DFT results

SnGaNaP2 (P6_3mc), temperature: 300 | Boltzmann equation in r²SCAN+rVV10 | r2SCAN BTE lattice thermal conductivity at 300 K, averaged over x, y and z 5.39 W m⁻¹ K⁻¹ | lowest directional κ_L at 300 K (r2SCAN+vdW) 1.63 W m⁻¹ K⁻¹ | lattice thermal conductivity anisotropy κ_max/κ_min at 300 K (dispersion-corrected r2SCAN) 4.5 | mean fractional phonon linewidth ⟨Γ/ω⟩ at T = 300 K from vdW-corrected r²SCAN 1.6 % | Wigner coherence term as a fraction of the total lattice thermal conductivity at 300 K (r2SCAN, Boltzmann transport) 1.43 %
SnGe2O6 (Pbcn), (311) slab | r2SCAN | E_surf 1.4 J/m2
Sc3TeSe (P6_3mc) | r2SCAN | net transport spin polarization along the majority-spin direction 0.00 % | lowest plasma frequency ω_p along any direction 1.08 eV | maximum plasma frequency over all directions 1.77 eV | resistivity–MFP product 41.8 10⁻¹⁶ Ω m² | ρ × λ (best axis) 31.2 10⁻¹⁶ Ω m² | resistivity × electron MFP, worst axis 130.7 10⁻¹⁶ Ω m²
TaSnS2 (R-3m) | Meep, on r²SCAN | wire-grid extinction ratio (ER) at λ = 248 nm 28.9 dB | 248 nm transmittance as a wire-grid polarizer 46 %
MgFe2PtO6 (R3) | r²SCAN+U | G-modulus 83 GPa | elastic modulus 217 GPa
Zr2SrBaS6 (Pmc2_1) | r²SCANh | volume 24 Å³ per atom
AlO(OH) (Cmc21) | r2SCAN | total magnetic moment per atom 0.0 μ_B/atom
Be2CoFe (I4/mmm) | r2SCAN | total magnetic moment per atom 0.0 μ_B/atom
Re3W6Ti (R-3m) | r2SCAN | hyperbolic window width ΔE 0.00 eV | C* value in CIELAB colour space 2 | L* value 77 | red–green coordinate a* 0.00 | b* -2 | minimum principal-axis plasma energy ħω_p,min 3.58 eV
Al2BiYO6 (R3) | at 0 K, r²SCAN | largest linear electro-optic coefficient at constant strain 17.03 pm/V | clamped n³r along the optimal direction 179.7 pm/V | maximum clamped EO figure of merit n³r/ε_r (ε_r in the field direction) 3.62 pm/V
CoNi (R-3m), (02-21) surface | r2SCAN | E_surf 2.5 J/m2
Al4Cu3Si4 (Ibam), (100) slab | PBEsol | workfunction 4.2 eV